clean Rh(111), Cl atom (bonded to W) of intact adsorbed WCl5, at a coverage of 1.01/nm² | r²SCAN+rVV10 (remark: includes a rearrangement of the slab; may be in another magnetic state; at best metastable, as a reacted form is lower) | d(Cl–W) 2.33 Å | height z (z = 0 at the top heavy atom of the adsorbate-free surface) 4.5 Å